rutile GeO₂, aluminum atom occupying a germanium lattice site, charge -1 by PBEsol → Al-O bond length (4 nearest O atoms) 1.89 Å, harmonic aluminum–oxygen stretch constant for the 4 closest oxygen atoms 5.1 eV/Å², Al–O distance (5th to 6th nearest O atoms) 1.93 Å, bond-stretching force constant k between Al and its 5th through 6th closest O atoms 3.0 eV/Å²
MgO, aluminum in an interstitial position, charge +3 by PBEsol → Al-O bond length (4 nearest O atoms) 1.73 Å, harmonic aluminum–oxygen stretch constant for the 4 closest oxygen atoms 18.6 eV/Å², Al-Mg bond length (4 nearest Mg atoms) 2.32 Å, harmonic aluminum–magnesium stretch constant for the 4 closest magnesium atoms 9.7 eV/Å²
ZnInGaO4 (space group R3m), Al on In's site, ordered model, neutral by HSE06 (remark: its small supercell probably lowers the symmetry) → Al-O bond length (2 nearest O atoms) 1.99 Å, harmonic aluminum–oxygen stretch constant for the 2 closest oxygen atoms 0.9 eV/Å², aluminum–oxygen separation for the 3rd to 5th closest neighbouring oxygen atoms 2.00 Å, Al–O stretching force constant for the 3rd to 5th nearest O atoms 0.5 eV/Å², separation between aluminum and its 6th closest neighboring oxygen atom 2.02 Å, bond-stretching force constant k between Al and its 6th closest O atom 0.0 eV/Å²
baddeleyite-type HfO₂, aluminum atom occupying a hafnium lattice site, charge -1 by r2SCAN → separation between aluminum and its 7th closest neighboring oxygen atom 2.77 Å, bond-stretching force constant k between Al and its 7th closest O atom -1.8 eV/Å²